Calculated properties

Calculations on ZnSnO2 (P4mm, #99) with r²SCAN+D3(BJ) yield a calculated band gap of 1.72 eV.